Computed values

CaH4CdO4, neutral H vacancy defect (site 2 of 2) in a sheet, 20-atom supercell / RPBE (remark: doubtful) / electron affinity: 3.91 eV
alpha-LiGaO2 (R-3m), (11-20) surface, 8.7 Å film / WC / electron affinity: 3.37 eV
SnHfS3 (010) surface (Pnma), 5.5 Å thick / LDA / electron affinity: 4.39 eV
TeO2 (P43212), (001) surface, 7.4 Å film / PBE+D3(BJ) / electron affinity: 3.59 eV
antifluorite Na2S (110) surface (Fm-3m), 9.3 Å thick / GGA-PBE / electron affinity: 2.31 eV
Al2NP (11-20) surface (P3m1), 3.5 Å thick / LDA / electron affinity: 3.28 eV
α-quartz SiO2 (0001) surface (P3_121), 5.5 Å thick / PW91 / electron affinity: 4.47 eV [lab value: SiO2 (amorphous): electron affinity = 0.9 eV (300 K, approximate)]
K4ZnP2 (11-20) surface (R-3m), 8.4 Å thick / GGA-PBEsol / electron affinity: 2.46 eV
PbSb2O6-type CaSb2O6 (P-31m), (11-20) surface, 10.6 Å film / HSE06 / electron affinity: 4.78 eV
rhombohedral SbI3 (R-3), two-dimensional structure, layer number N = 1 / HSE06 / electron affinity: 3.78 eV
HfO2 (P42/nmc), (100) surface, 14.1 Å film / HSE06@PBE / electron affinity: 1.46 eV [lab value: HfO2 (phase not stated): electron affinity = 2.5 eV]
GaAsP2Se6 (R3), two-dimensional structure, layer number N = 1 / rVV10 / electron affinity: 4.44 eV